Calculated properties

formula  symmetry  functional  onset of direct absorption at 1 per μm [eV]  theoretical onset above band gap [eV]  onset of direct absorption at 10 per μm [eV]  direct absorption at 589 nm [per μm]  efficiency of an ideal solar cell 0.5 μm thick by direct absorption [%]
PbTcO4Cl  C2/m  r²SCAN+rVV10 shifted to the HSE06 gap  3.22  0.14  3.38  0.00  2.6
AlHCl4  C2/c  r²SCAN+rVV10 shifted to the HSE06 gap  6.91  0.16  7.33  0.00  0.0